DFT results

| Crystal | Space group | Method | Clamped-ion permittivity ε<sub>∞</sub> computed with the r2SCAN functional |
|---|---|---|---|
| TbInF4 | Cm, no. 8 | r²SCAN | 3.24 |
| CsI<sub>8</sub>In<sub>4</sub>La | P1 | r²SCAN | 5.60 |
| BaLa<sub>2</sub>O<sub>7</sub>W | P2<sub>1</sub>/c | r²SCAN | 4.62 |
| CdGeSeTe | P3m1 | r²SCAN | 12.30 |
| AlCo<sub>3</sub>O<sub>6</sub> | I4<sub>1</sub>/amd | r²SCAN | 6.25 |
| MoO<sub>8</sub>TiW | P2<sub>1</sub> | r²SCAN | 6.01 |
| Cs<sub>2</sub>PbSi | I4<sub>1</sub>/a | r²SCAN | 7.51 |
| CaO<sub>11</sub>V<sub>4</sub> | C2/m | r²SCAN | 3.99 |
| LiNbO2 | P63/mmc | r²SCAN | 8.26 |
| Rb<sub>2</sub>Se<sub>4</sub>SnZn | I-42m | r²SCAN | 4.99 |
| beryllium sulfate | I-4 | r²SCAN | 2.38 |
| zinc hexafluorostannate | R-3 | r²SCAN | 2.25 |
| sodium trisulfide | Cmcm | r²SCAN | 4.28 |
| ullmannite-type IrSSb | - | r²SCAN | 14.47 |
| RbGeF3 | Pna21 | r²SCAN | 2.32 |
| KBiP2S6 | P21, no. 4 | r²SCAN | 5.45 |